Computed values

When the (112) surface of WMoFeB2 (Imm2) (ending in B over Mo) is calculated with DFT (r2SCAN), the vacuum work function is 4.9 eV.
When the orthorhombic La2RhCuZn4 (100) surface (No. 38) (outermost layer LaCu, subsurface Zn) is calculated with DFT (r2SCAN), the vacuum work function is 2.5 eV.
When the half-Heusler ScNiBi (111) surface (outermost layer Bi, subsurface Ni) is calculated with DFT (r2SCAN), the vacuum work function is 4.7 eV.
When the tetragonal Cu3Si (101) surface (No. 139) (outermost layer Cu, subsurface Si, Cu and Cu) is calculated with DFT (r2SCAN), the vacuum work function is 4.5 eV.
When the hexagonal La2YMg6 (11-20) surface (No. 191) (outermost layer Mg (out of 3 Mg), subsurface 2 Mg (out of 3 Mg) and La2Y) is calculated with DFT (r2SCAN), the vacuum work function is 3.4 eV.
When the tetragonal Sr2Rh3IrSb4 (101) surface (No. 115) (outermost layer 2 Sr, subsurface IrSb) is calculated with DFT (r2SCAN), the vacuum work function is 2.2 eV.
We ran DFT (r2SCAN) on the orthorhombic SrMg4Pd (001) surface (No. 51) (outermost layer Sr, subsurface 2 Mg) and found that its vacuum work function is 2.7 eV.
When the tetragonal V2CrGe (001) surface (No. 131) (outermost layer Cr, subsurface V2Ge) is calculated with DFT (r2SCAN), the vacuum work function is 3.7 eV.
We ran DFT (r2SCAN) on the (10-11) surface of Ta10Ga6C (P-31m) (ending in half a plane of Ta2C over TaGa) and found that its vacuum work function is 4.0 eV.
We ran DFT (r2SCAN) on the (101) surface of Sc5Si2Te (I4/mcm) (ending in half a plane of Sc over Sc and Si) and found that its vacuum work function is 3.0 eV.
We ran r²SCAN+rVV10 on the B2 SnTe (110) surface (outermost layer SnTe, subsurface SnTe) and found that its vacuum work function is 4.5 eV. Measurements on SnTe (Fm-3m) find a work function of 5.1 eV (8e+20 carriers per cm³, p-type, from Al-Al2O3-SnTe junction, tunnelling).
We ran DFT (r2SCAN) on the orthorhombic Ti3SnC (021) surface (No. 63) (outermost layer Ti, subsurface Sn) and found that its vacuum work function is 4.3 eV.
We ran DFT (r2SCAN) on the (101) surface of Mn8N (I4/mmm) (ending in N over 3 Mn) and found that its vacuum work function is 4.0 eV.
When the (0001) surface of CaMg2Ni9 (R-3m) (ending in Ni over Mg) is calculated with DFT (r2SCAN), the vacuum work function is 3.6 eV.
When the orthorhombic Sc3InS (001) surface (No. 62) (outermost layer half a layer of In, subsurface Sc) is calculated with DFT (r2SCAN), the vacuum work function is 3.5 eV.
When the hexagonal SnTaS2 (10-11) surface (No. 194) (outermost layer Sn, subsurface S) is calculated with DFT (r2SCAN), the vacuum work function is 4.3 eV.
When the tetragonal Co2IrO6 (001) surface (No. 136) (outermost layer CoO2, subsurface IrO2) is calculated with r²SCAN+U, the vacuum work function is 5.6 eV.
When the (001) surface of La16Ni8O33 (I-4) (ending in 4 O over 4 La, O and Ni4O7) is calculated with DFT (r2SCAN), the vacuum work function is 3.2 eV.
We ran DFT (r2SCAN) on the monoclinic TiNb5C4 (100) surface (No. 12) (outermost layer Nb2C, subsurface TiNbC2) and found that its vacuum work function is 4.2 eV.
When the (100) surface of Mn2CoAl3 (P4/mmm) (ending in half a plane of Al over Mn2Co) is calculated with DFT (r2SCAN), the vacuum work function is 4.0 eV.
We ran DFT (r2SCAN) on the trigonal La2NiPd3Ga2 (10-10) surface (No. 156) (outermost layer 2 Ga, subsurface LaNiPd) and found that its vacuum work function is 4.1 eV.
When the monoclinic CoMn4O8 (110) surface (No. 12) (outermost layer 2 O, subsurface 2 Mn) is calculated with DFT (r2SCAN), the vacuum work function is 7.1 eV.
When the orthorhombic Ti3WIr2 (010) surface (No. 65) (outermost layer TiIr, subsurface TiW) is calculated with DFT (r2SCAN), the vacuum work function is 4.5 eV.
When the cubic ScNi2In (111) surface (No. 225) (outermost layer half a layer of Ni, subsurface In) is calculated with DFT (r2SCAN), the vacuum work function is 4.3 eV.